## LaAsO3 (space group P2_1/c, monoclinic), at a temperature of 600 K
r2SCAN meta-GGA results
upper cut-off frequency enclosing 50% of the integrated spectral thermal conductivity κ(ω) for 100 nm grains: 55 cm-1
upper cut-off frequency enclosing 90% of the integrated spectral thermal conductivity κ(ω) for 100 nm grains: 245 cm-1

## Ag2Ta4O11 (space group R-3c)
r2SCAN meta-GGA results
frequency of the strongest IR mode: 304 cm-1
intensity of the strongest IR band: 4047 km/mol
summed IR intensity ΣI_IR: 27699 km/mol
highest polar longitudinal optical phonon frequency: 890 cm-1

## ZrCuSiAs-type LaZnAsO (space group P4/nmm, tetragonal)
r2SCAN+SOC results
remark: The undoped crystal's own electrons and holes change the coefficient by 10 μV/K or more up to 10¹⁸ per cm³ at 900 K, and the second set's often at heavier doping and lower temperature too. Those values hang on the gap, and on giving electrons and holes the same relaxation time. r2SCAN usually makes a gap too narrow. HSE06 gives these bands a gap of 1.21 eV
conductivity-to-relaxation-time ratio (undoped, a direction, 600 K): 0.0031 ×10¹⁸ per Ω m s
conductivity-to-relaxation-time ratio (undoped, a direction, 900 K): 0.076 ×10¹⁸ per Ω m s
conductivity-to-relaxation-time ratio (undoped, c direction, 600 K): 0.00043 ×10¹⁸ per Ω m s
conductivity-to-relaxation-time ratio (undoped, c direction, 900 K): 0.0091 ×10¹⁸ per Ω m s

## double perovskite La2CoTiO6
r2SCAN+U results
La RMS displacement per axis at 0 K: 0.034 Å
Co RMS displacement per axis at 0 K: 0.039 Å
Ti RMS displacement per axis at 0 K: 0.038 Å
O RMS displacement per axis at 0 K: 0.058 Å